Computed values

We ran r2SCAN+rVV10 on the 16-formula-unit rutile TiO2 cell containing 3 Ga in place of Ti and 1 more in interstitial positions (lowest in energy of the arrangements tried, cell shape and volume relaxed, space group P1) (remark: not checked against measurements; the rutile cell can't hold a distortion that may lower it) and found that its maximum Ti displacement from the ideal position is 0.41 angstrom and its maximum O displacement from the ideal position is 0.23 angstrom.